DFT results

At the HSE06 ΔSCF on r²SCAN geometries level, the In_Si–Te_Si center in diamond cubic Si (charge +1, atom: Te with 3 Si at 2.59 Å and 1 In at 2.85 Å, part of the defect) (remark: such values missed their lab check, which had only other elements; one k-point can split like atoms by about 0.3 eV) shows a Te 3d core-level binding energy shift relative to substitutional Te on the Si site in charge state +2 of -0.69 eV.